single layer of NbOI2-type NbOCl2, biaxially strained by -2%, homogeneous polarization reversal with the lattice clamped by r²SCAN (remark: not checked against measurements) => switching barrier 1.08 meV per 8-atom cell